Calculated properties

crystal  space group  theory  remark  B/G  longitudinal wave velocity [km/s]  shear-wave speed c_s [km/s]  Debye velocity [km/s]  characteristic Debye temperature Θ [K]  lower limit of lattice thermal conductivity [W/(m K)]  measured
GaSi64  P-43m, no. 215  r²SCAN  metallic, and in good metals electrons carry most of the heat  1.73  8.42  4.82  5.35  587  1.4  -
barium sulfate  P21/c, no. 14  r²SCAN  -  2.31  4.64  2.43  2.72  326  0.86  BaSO4 (barite, Pnma): longitudinal speed of sound = 4.29 km/s, transverse speed of sound = 2.27 km/s (isotropic polycrystalline average)
YScNi4  F-43m, no. 216  r²SCAN  metallic, and in good metals electrons carry most of the heat  2.49  5.49  2.81  3.14  386  1.1  -
La8SnSb5  I-4, no. 82  r²SCAN+rVV10  metallic, and in good metals electrons carry most of the heat  2.02  3.81  2.08  2.32  216  0.43  -
LaY2AlN  P4/mmm  r²SCAN  metallic, and in good metals electrons carry most of the heat  1.43  5.64  3.40  3.76  391  0.85  -
Sr3AgO4  P4/mmm, no. 123  r²SCAN  metallic, and in good metals electrons carry most of the heat  1.84  5.40  3.03  3.37  397  1.0  -
ordered Mg0.5Hg0.5Te  P-4m2, no. 115  r²SCAN+rVV10  -  3.12  3.14  1.49  1.68  154  0.32  -
natisite-type Li2TiGeO5  -  r²SCAN  -  1.82  6.97  3.92  4.36  589  1.7  -
Bi2NiTiO6  P21/c, no. 14  r²SCAN+U  -  2.42  5.59  2.88  3.23  420  1.2  -
C2H14Mn2N2O10P2  P1  r²SCAN+U+rVV10  -  3.00  5.68  2.73  3.07  449  1.5  -
As2Se3  P-1  r²SCAN+rVV10  -  2.54  2.32  1.18  1.32  130  0.28  As2Se3 (amorphous): longitudinal speed of sound = 2.23 km/s (290 K), transverse speed of sound = 1.29 km/s (290 K), Debye temperature = 144 K (low-temperature limit)
C13H12ClNO2  P-1, no. 2  r²SCAN+rVV10  -  2.03  3.53  1.92  2.15  302  0.92  -